Compound, Space group, Case, Theory, Remark, Result
amorphous In-Ga-Zn oxide (In:Ga:Zn = 3:2:1), -, "Ga atom (bonded to 4 O; 3.58 Å from the defect) at an O vacancy holding one H (charge -1; as H on metal; the missing O was bonded to 2 In and 2 Ga; nearest metals Ga at 1.7 Å, Ga at 1.9 Å, In at 2.9 Å, In at 3.4 Å and In at 3.4 Å)", LAK on r2SCAN geometries, "such values missed their lab check; a learned potential made the glass; it may ionize in a larger cell; metals trap two of the electrons, and in HSE06 such forms are almost never as stable as charge +1; includes a lasting rearrangement of the glass", C_Q(⁷¹Ga) 21.8 MHz
unmodified molybdenum (110), -, "ordered monolayer of the phosphonic acid C7H9O3P (R-PO(OH)2 → RPO3H* + ½ H2, R = benzyl), 4.09 molecules/nm², 2 per cell", r2SCAN+rVV10 on rev-vdW-DF2 geometries, this kind of calculation missed its lab check; such changes were mostly too negative, ΔΦ -1.87 eV
alpha-quartz SiO2, P3221, "Hf on Si's site next to Hf on Si's site, charge +1, spin 1/2, about C1 symmetry, nucleus: Si with 4 O at 1.61 Å, 4.22 Å from the atom with the most spin", DFT-HSE06, the isotropic part lacks core polarization, ²⁹Si A-tensor principal component of least magnitude -0.32 MHz; middle principal silicon-29 HFC value by magnitude -0.52 MHz; largest-magnitude principal value of the ²⁹Si hyperfine tensor -1.17 MHz
wurtzite GaN, P63mc, "S on N's site next to a vacancy of Ga, charge 0, spin 1, about C1 symmetry, nucleus: Ga with 4 N at 1.93 to 1.95 Å, 1.93 Å from the atom with the most spin", PBEsol on HSE06 geometries, -, nuclear quadrupole coupling constant (NQCC) of gallium-69 8.82 MHz; net spin within the atom's Voronoi cell -0.001 electrons
a parallel bilayer of CdI2-type ZnBr2 on SnSe2 in AbC BcA stacking, -, "sites lettered from the bottom, anions in capitals, strained to a common lattice", optB86b-vdW, not checked against measurements, dipole potential step (upper vacuum relative to lower vacuum) 97.6 mV; interlayer shear mode frequency in the rigid-layer approximation 12.6 cm^-1; layer-breathing phonon frequency with the layers treated as rigid 27.1 cm^-1
Al2O3 (amorphous) contacted on both sides by TaN(001), -, O atom (bonded to 4 Al at 1.78 to 2.16 Å; 5.2 Å into the amorphous Al2O3 from the electrode's outer plane) in a stack, r2SCAN ΔSCF, "atoms' shifts narrowly missed their lab check; one small model of the interface; the stack has a lower, rebuilt form; the shift's zero is unsure by a few tenths of an eV", "O 1s core-electron binding energy shift (ΔCEBE), zeroed at the mean for amorphous Al2O3 lying 3 to 5.5 Å from the metal 0.57 eV"
"(Ga, P) co-doped monoclinic Hf0.5Zr0.5O2 (P21/c) with 6.25% Ga and 6.25% P on the cation sites", -, "zero pressure, one Hf14Zr14Ga2P2O64 SQS", DFT-PBEsol, -, "one third of the trace of the static dielectric tensor at fixed strain 19.9; lowest principal clamped static permittivity ε^S 16.8; middle eigenvalue of the static dielectric tensor at fixed strain 20.5; ε_max^S (static, largest principal value) 22.3"
amorphous SiOₓ with x = 1.5 (modelled as Si44O66), -, "one He atom, at one cell's lowest site, centred 2.85 Å from the nearest atom of the undisturbed glass, closest contact He to O 2.87 Å", rev-vdW-DF2 on r2SCAN+rVV10 geometries, not checked against measurements; the glass is a bond-switching model, "incorporation energy E_inc (free-gas reference, negative means bound) -0.04 eV"
Rh (rhodium metal), No. 225, "solute element Ru at the (111)-oriented free surface, Ru adatom attached to the close-packed B-type step (triangular microfacet) of unreconstructed vicinal (332), terrace width 12.3 Å, one Ru per 8.0 Å of step", DFT-PBEsol, converged only to about 0.04 eV, WF shift vs. the pristine surface -0.01 eV
"V_C near the interface of SiO2 on the 4H polytype of SiC, (1-100) face", -, "0.2 Å into 4H-SiC from interface 1, site bonded to 1 O + 3 Si", DFT-HSE06, one site in one model; the defect moves or rebonds away from this site; its rebonding leaves an atom further out short of a bond; this method missed its lab check, "isotropic C-13 hyperfine parameter of the atom with the largest spin population, charge +1 107.1 MHz"
Co(0001) (clean), -, "band of the wag of CH2 bonded to C and S (mixed with the rock of CH3 bonded to C; one mode per cell) at the reacting site after the step EtSH → SEt* + H* (EtSH dissociates at a bond to H), cell area 0.8 nm²", DFT-PBEsol, not checked against measurements; the product may have lower forms, IR intensity per cell from the dynamic dipole normal to the surface 8.6 km/mol
α-aluminum oxide, No. 167, "Zn replacing Al adjacent to Mg replacing Al, charge +1, spin 3/2, about C1 symmetry, nucleus: O with 3 Al at 1.87 to 2.06 Å and 1 Mg at 2.33 Å, with the most spin", PBEsol on HSE06 geometries, -, "¹⁷O A_iso -7.63 MHz; axial component of the ¹⁷O hyperfine tensor, (A∥ − A_iso)/2 -24.1 MHz; quadrupolar coupling constant χ of oxygen-17 -6.84 MHz; net spin within the atom's Voronoi cell 0.471 electrons"